Simulation summary

Within DFT-r2SCAN, cubic KW31 (space group Fm-3m, no. 225) (spin polarization neglected) is found to have a mass per unit volume of 18.50 g/cm^3, an E_coh of 7.50 eV atom⁻¹ and a total density of states (TDOS) at EF of 0.499 per eV per atom.